First-principles data

- cubic SrTiO3 (Pm-3m) with a 12.5% Mo fraction on the Ti sublattice (2.1×10²¹ cm⁻³), periodic array of neutral dopants, at the undoped r2SCAN lattice, site symmetry m-3m: DFT-r2SCAN (remark: not checked against measurements) interatomic distance from Mo averaged over its first nearest neighbors (1NN) 1.968 Å, displacement of the Mo atom from its ideal lattice site 0.00 Å, net magnetisation per impurity atom 2 μ_B, mean NN distance d_NN of the replaced atom (undoped host) 1.953 Å